At the LDA level, Mg4GeSiO8 (P3m1) ((0001) plane strained biaxially by +3%) shows a volume of 11.0 Å³/atom.
According to LDA, Pb2SSe (P4/mmm) has a volume of 26.4 Å³/atom.